First-principles data

rev-vdW-DF2 run on additional N adatom on Ru(0001) already carrying 5.9 N atoms/nm², slab area 1.02 × 10⁻¹⁴ cm² per cell finished: shortest N–Ru bond length between adsorbate and surface = 1.86 Å